First-principles data

In0.0625Al0.6875Ga0.25Sb/GaAs0.0625Sb0.9375 on GaAs0.0625Sb0.9375(001) | HSE06 + spin-orbit coupling | conduction band discontinuity ΔE_c (positive if higher in the second layer): -0.458 eV | valence band discontinuity ΔE_v (positive if higher in the first layer): -0.236 eV | computed band gap E_g of the first layer: 1.26 eV | computed band gap E_g of the second layer: 0.561 eV
In0.6875Al0.3125As/In0.9375Ga0.0625As0.25P0.75 on InP(001) | HSE06 + spin-orbit coupling | conduction band discontinuity ΔE_c (positive if higher in the second layer): -0.0820 eV | valence band discontinuity ΔE_v (positive if higher in the first layer): 0.192 eV | computed band gap E_g of the first layer: 1.00 eV | computed band gap E_g of the second layer: 1.11 eV
GaAs/GaP, coherently strained to (001)-oriented GaAs0.875P0.125 | HSE06 + spin-orbit coupling | conduction band discontinuity ΔE_c (positive if higher in the second layer): 0.00557 eV | valence band discontinuity ΔE_v (positive if higher in the first layer): 0.339 eV | computed band gap E_g of the first layer: 1.34 eV | computed band gap E_g of the second layer: 1.68 eV
AlxGa1−xN (x = 0.0625)/In0.1875Al0.5Ga0.3125N, coherently strained to (0001)-oriented GaN | HSE06 + spin-orbit coupling | conduction band discontinuity ΔE_c (positive if higher in the second layer): -0.0526 eV | computed band gap E_g of the first layer: 3.35 eV | computed band gap E_g of the second layer: 3.37 eV